Simulation summary

* amorphous ternary oxide containing indium and zinc in a mole ratio of 1 to 1, In atom (bonded to 5 O; 2.28 Å from the defect) at an O vacancy (charge +2; the missing O was bonded to 4 In; nearest metals In at 2.3 Å, In at 2.5 Å, In at 2.7 Å, In at 2.8 Å and Zn at 3.1 Å): r²SCAN (remark: such values missed their lab check, which had only other elements; a learned potential made the glass; includes a lasting rearrangement of the glass) ¹¹⁵In quadrupole coupling C_Q (eQV_zz/h) 177 MHz, quadrupole asymmetry parameter η 0.28
* Pt(111) surface reaction Pt(cod)* → Pt* + cod*, cod: 1,5-cyclooctadiene: RPBE//rev-vdW-DF2 (remark: a much lower path may exist; DFT didn't follow the whole path) energy barrier for the surface reaction from the adsorbed initial state 3.00 eV
* CH3CH(CH3)OH adsorbed on Rh(111) precovered with 3.0 CH2CHCH2 per nm², 1.01 nm² cell: rev-vdW-DF2 (remark: this method missed its lab check on clean surfaces) E_ads (negative if bound) -0.67 eV
* V_O–H complex near the a-Al2O3/bixbyite In2O3(001) interface, 5.2 Å deep in a-Al2O3, measured from interface 1: r²SCAN (remark: one site in one model; the defect moves or rebonds away from this site; a lower structure may be missing; the passivant doesn't stay bonded at the defect; includes a wider rearrangement of the stack; not checked against measurements) passivation reaction energy E_r w.r.t. molecular H2, with the Fermi level midway between the VBM and CBM of In2O3 in the bixbyite structure (negative values exothermic) -1.78 eV
* F at an interstitial site in a-In2O3, site where it relaxes to a fluoride ion in the -1 charge state, d(F–In) = 2.30, 2.33, 2.35 Å, E_F = E_C, μ_F = ½E(F2): HSE06 (relaxed in HSE06) (remark: a learned potential made the glass; not checked against measurements; one site in one model) defect formation energy, q = -1 -2.59 eV
* aqueous oxidation of the Ge-H bond of GeH3-H by H2O2 with F⁻, 3 extra explicit H2O, preassociated etchant at 1 mol/L, concerted oxidation: PBE0-D3(BJ)/SMD//B3LYP-D4 (remark: this method missed its lab check; the change with temperature is unreliable; another saddle is lower in this method; ωB97M-V's barriers for Ge and SiGe are far above those from measured etch rates) log10 of the Eyring rate constant per bond (s⁻¹) at 80 °C and 1 M preassociated etchant -10.9
* P_In defect near the interface between Al2O3 and In-terminated InP(001), 0.9 Å deep in InP, measured from interface 1 (upper cation-terminated (001) face of InP against Al2O3), 2 O + 2 P neighbours: r²SCAN (remark: one site in one model; one charge is only metastable; a charge may be bound only by the small cell; the same calculation in HSE06 missed its lab check) energy of the +2/+1 transition level relative to the valence-band edge of InP 1.13 eV
* the aqueous reaction H14F2Si10 (SMILES F[Si]1(F)[SiH]2[SiH2][SiH]3[SiH2][SiH]([SiH2]2)[SiH2][SiH]1[SiH2]3) + NH2OH → H17F2NOSi10 (SMILES NO[Si](F)(F)[SiH]1[SiH2][SiH]2[SiH2][SiH2][SiH2][SiH]([SiH2]2)[SiH2]1), undissociated molecules at 1 mol/L in pure water, no explicit solvent: ωB97M-V/C-PCM//B3LYP-D4 (remark: checked against only a few measurements) change in Gibbs energy on reaction at 25 °C -66.4 kJ mol⁻¹
* O diffusion along the Σ9 (221)[1-10] symmetric tilt grain boundary in bcc W: GGA-PBEsol (remark: the same calculation in r2SCAN missed its lab check) diffusion activation energy along [1-10], including any defect formation 1.60 eV, diffusion activation energy along [11-4], including any defect formation 1.60 eV, activation energy in the easiest direction minus the bulk value 1.39 eV, E_a,gb(min) − E_a,bulk + ΔE_seg -2.08 eV
* gas-phase protolysis Ru(CH3)Cp(CO)2 + HCOOH → Ru(HCOO)Cp(CO)2 + CH4: PW6B95-D3(BJ) on a saddle from the learned potential OrbMol-v2 (remark: not checked against measurements; DFT didn't confirm this saddle) E_el(TS) − E_el(separated reactants) for singlet step 2 of 2 94.0 kJ mol⁻¹
* aqueous SiF3-N(CH3)2 + HF + H3O⁺ reaction (Si–N cleavage, SiCN cluster model), 3 extra explicit H2O, [preassociated etchant] = 1 M, associative alternative to the lowest-energy path found: ωB97M-V/SMD//B3LYP-D4 (remark: this method missed its lab check; ωB97M-V's Si-N barriers are far below those from measured etch rates) Gibbs free energy of activation ΔG‡ at 25 °C for the greatest climb from the reactants or any previously reached minimum 70.8 kJ mol⁻¹
* monolayer WS2 capped with amorphous HfO2, O atom (bonded to 1 O at 1.44 Å and 1 Hf at 2.02 Å with an angle of 107°; 0.0 Å from the defect's centre; 2.5 Å into the amorphous HfO2 from the interface) at an O dangling bond (backed by one Hf) (charge +1; 2.5 Å into the amorphous HfO2 from the interface) in a stack: r2SCAN ΔSCF on HSE06+D3(BJ) geometries (remark: atoms' shifts narrowly missed their lab check; one small model of the interface; atoms move off their sites) O 1s chemical shift from the average binding energy in the bulk-like region of the amorphous HfO2 in the absence of the defect 1.72 eV
* amorphous ternary oxide containing gallium and zinc in a mole ratio of 2 to 1, O atom (bonded to 2 Ga and 2 Zn; 3.57 Å from the defect) at an O vacancy holding one H (charge +1; as H on metal; the missing O was bonded to 2 Ga and 2 Zn; nearest metals Ga at 2.2 Å, Zn at 2.4 Å, Ga at 2.4 Å, Zn at 2.6 Å and Ga at 3.5 Å): r²SCAN (remark: such values missed their lab check; a learned potential made the glass) ¹⁷O quadrupole coupling constant (C_Q) -2.90 MHz, quadrupole asymmetry parameter η 0.43
* TaN in P-6m2, iodine diffusing interstitially, ground state I_N with the N atom pushed out, fast direction lying in (001), p(I2) = 1 bar, infinite dilution, compound formation suppressed: r2SCAN + harmonic transition-state theory (remark: not checked against measurements; the small cell strains the interstitial, raising its energy; the small cell strains the saddle, raising its energy; one saddle of the network is mostly a move of host atoms, with an assumed prefactor; a lower path may have been missed) log₁₀ of the permeability Φ (atoms m⁻¹ s⁻¹) at 100 °C -280.1, log₁₀ of the permeability Φ (atoms m⁻¹ s⁻¹) at 400 °C -147.7, log₁₀ of the permeability Φ (atoms m⁻¹ s⁻¹) at 800 °C -86.3
* a bilayer of GaSe-type In2SeTe (Se-In-In-Te from the bottom) on GaSe-type In2SeTe (Te-In-In-Se from the bottom) sliding from AbbA BaaB to AbbA CbbC stacking, sites lettered from the bottom, anions in capitals: LDA (remark: not checked against measurements) unit-cell parameter frozen at the single-layer value 4.097 Å, sliding energy barrier out of the AbbA CbbC stacking 42.75 meV per unit cell, sliding barrier per area (out of AbbA CbbC stacking) 2.942 meV/Å², ΔE_slide out of AbbA BaaB stacking 19.03 meV per unit cell, peak interlayer shear stress (out of AbbA CbbC stacking) 636 MPa
* monoclinic HfO2(-111) hydroxylated to 2.3 terminal OH/nm² and 2.3 bridging OH/nm², reaction O-SiH(NMe2)2* + H2O → O-SiH(NMe2)(OH)* + HNMe2 (co-reactant's ligand exchange; following O-H* + SiH(NMe2)3 → O-SiH(NMe2)2* + HNMe2; the grafted Si is bonded to one O of the surface), calculated in a cell of 1.31 square nanometers: r2SCAN+rVV10 (remark: charges from the smooth valence density) Bader charge on the reacting Si atom in the transition state 3.04 e, Bader charge on the reacting N atom in the transition state -1.42 e, Bader charge on the reacting O atom in the transition state -1.34 e, Bader charge on the reacting H atom in the transition state 0.58 e